DFT results

With r2SCAN with a full core hole, we obtain for an O atom (of a hydroxyl; neighbours Ga at 1.93 Å (which has 5 O), In at 2.41 Å (7 O); H at 0.971 Å; 0.97 Å from the defect) at interstitial H (charge +1; as a hydroxyl; nearest metals Ga at 2.3 Å, In at 2.7 Å, Ga at 3.1 Å, In at 3.3 Å and Ga at 3.3 Å) in amorphous ternary oxide containing indium and gallium in a mole ratio of 1 to 2 (broadening of 1 eV, energy axis shifted so the ZnO peak matches experiment) (remark: not checked against measurements; a learned potential made the glass) a σ_peak (O K-edge absorption, 1st of 3 peaks) of 1.69 Mb, a σ_peak (O K-edge, 2nd of 3 peaks) of 0.94 Mb and an O K-edge XAS peak height (absolute cross section, 3rd of 3 peaks) of 0.47 Mb.

With HSE, we obtain for a near-interface Ga vacancy, SiO2 on the polar faces of Al0.25Ga0.75N (interface 1 (SiO2 against metal-polar (0001) Al0.25Ga0.75N), 5.8 Å into Al0.25Ga0.75N, bonded to 4 N) (remark: one site in one model; the defect moves or rebonds away from this site; not converged with the cell's size; an unsure charge correction; a broken-symmetry spin state; this method missed its lab check) a spacing of the (q/q−1) and (q+1/q) charge transition levels, U_eff = ε(q/q−1) − ε(q+1/q), at q = +2 of 0.58 eV.

With LAK ΔSCF on r2SCAN geometries, we obtain for a Ga atom (with a share of the trapped electrons; neighbours O at 1.85, 1.87 and 1.94 Å; nearest metal Ga at 2.59 Å; 3.73 Å from the defect) at interstitial H (charge -1; as a hydroxyl; nearest metals Zn at 2.2 Å, Zn at 2.4 Å, Ga at 2.5 Å, Ga at 3.0 Å and Ga at 3.0 Å) in amorphous ternary oxide containing gallium and zinc in a mole ratio of 1 to 1 (remark: not checked against measurements; a learned potential made the glass; metals trap two of the electrons; includes a lasting rearrangement of the glass; without the cell's charged background, about 0.2 eV higher per unit of positive charge) an E_B(Ga 2p) − ⟨E_B(Ga 2p, defect-free film)⟩ of -0.31 eV.

With transition-state theory on r2SCAN+rVV10, we obtain for the etch step (*Ge)2GeI2 + HI(g) → (*Ge)GeI3 + *GeH (HI breaking the Ge-Ge back bond; once the site has reacted with 1 HI) on H-terminated Ge(100)-(2×1) (one H per dimer atom) (simulation cell of 1.28 nm²) (remark: this method missed its lab check on barriers; a lower path may exist) a log₁₀ of the barrier-crossing rate (s⁻¹ per free site) from the gas phase at 25 °C and 1 Torr of -13.7, a log₁₀ of the barrier-crossing rate (s⁻¹ per free site) from the gas phase at 250 °C and 1 Torr of -6.6, a log₁₀ of the barrier-crossing rate (s⁻¹ per free site) from the gas phase at 600 °C and 1 Torr of -2.6, a common logarithm of the rate coefficient in s⁻¹ for crossing the barrier from the adsorbed state at 25 °C of -7.8, a common logarithm of the rate coefficient in s⁻¹ for crossing the barrier from the adsorbed state at 250 °C of 0.8 and a common logarithm of the rate coefficient in s⁻¹ for crossing the barrier from the adsorbed state at 600 °C of 5.4.

Calculations on N in an interstitial site at the commensurate IrAl(110)/low-quartz SiO2(0001) interface with O termination on the SiO2 side (1.27 nm² of interface per solute atom, surface cell ratio 10:6, relative rotation 0°, residual SiO2 strain 1.4% / -0.6%) with GGA-PBEsol (remark: the same calculation in r2SCAN missed its lab check; an idealized interface, with no sites tried inside the SiO2; the partner has distorted; the conductor would break within itself first; the fracture surfaces are metastable; the bare oxygen-rich face may have a lower form) yield a change in Griffith work of interfacial separation per solute atom (Rice-Wang, negative if embrittling), solute on the IrAl fracture surface of -0.72 eV.

Calculations on hydrolytic cleavage of the indium–antimony bond of the InSb model compound In(OH)2(H2O)-SbH2 by H2O in an aqueous medium (3 further explicit waters, in pure water, an alternative to the lowest path found, hydrolysis) with r2SCAN-D4/SMD//B3LYP-D4 (remark: this method missed its lab check; rough, as a constrained structure stands in for a saddle; the metal has fewer neighbors than in many solids, so may react far more easily than its film; the metal may hold too few waters; ωB97M-V's barriers on metals are below measured ones) yield a ΔG‡(25 °C, largest rise from reactants or any earlier minimum) of 123.4 kJ/mol.

With ωB97X-D3(BJ), we obtain for the gas-phase BH(CH3)2 + AlH3 ligand-exchange product complex before dissociation into BH2CH3 and AlH2(CH3) (2S+1 = 1) an Al-C internuclear distance for the bond formed in going from reactants to products of 1.94 Å and a Mayer bond order for the aluminum–carbon bond established in the course of the reaction of 1.12.

With rev-vdW-DF2, we obtain for subsurface interstitial P under the Mo(100) surface (1.3 P atoms/nm², most stable site 2.15 to 4.3 Å deep) a maximum relaxation distance of any host atom of 0.91 Å and an elastic strain energy stored in the host lattice of 3.78 eV.